Simulation summary

[RPBE] O at the asymmetric 35.4° grain boundary (1 -4 1)/(-11 -4 5) (Σ27) in bcc Mo, lowest-lying configuration found, 3.17 solute atoms nm⁻² (remark: not checked against measurements; the solute changed the boundary's structure): mean solute segregation energy relative to the most stable bulk Mo site (negative for binding) = -2.77 eV